PET-OMat-S (machine-learned potential) predicts that intermetallic AuInSn (F-43m) has a lowest optical phonon frequency at Γ (imaginary shown as negative) of 100.4 cm^-1.
SevenNet-l3i5 (machine-learned potential) predicts that ScH2 (Fm-3m) (on the lattice of LuH2) has a lowest optical phonon frequency at Γ (imaginary shown as negative) of 764.1 cm^-1.
r²SCAN gives MnB2 (P6/mmm) (-2.4% biaxial strain in the (11-20) plane) (remark: not the ground state; doubtful) a lowest optical phonon frequency at Γ (imaginary shown as negative) of 329.2 cm^-1.
PBEsol gives zinc-blende CdSe (F-43m) (-1% biaxial strain in the (001) plane) a lowest optical phonon frequency at Γ (imaginary shown as negative) of 167.6 cm^-1.